Relaxed structures from a DFT study of the gas-phase protolysis SiH3N(CH3)2 + (CH3)2NNH2 → SiH2(N(CH3)2)(NHN(CH3)2) + H2

They can include metastable forms and fragments. Learned potentials proposed many of the starting structures.

A free molecule (4 C, 15 H, 3 N and 1 Si atoms, singlet), relaxed in ωB97X-D3(BJ):
23
pbc="F F F"
C -0.212 0.088 1.956
H -1.207 0.202 2.439
H 0.554 0.036 2.746
H -0.204 -0.857 1.394
N 0.087 1.187 1.052
C 0.155 2.466 1.74
H 0.421 3.25 1.018
H 0.926 2.424 2.524
H -0.814 2.738 2.213
N -0.84 1.243 -0.01
H -1.813 1.293 0.279
Si -0.293 0.572 -1.499
H -1.474 0.702 -2.395
H 0.885 1.347 -1.954
N 0.212 -1.068 -1.507
C -0.749 -2.145 -1.386
H -1.755 -1.794 -1.668
H -0.488 -2.985 -2.056
H -0.808 -2.549 -0.355
C 1.573 -1.458 -1.194
H 2.252 -0.601 -1.316
H 1.916 -2.265 -1.868
H 1.676 -1.824 -0.153
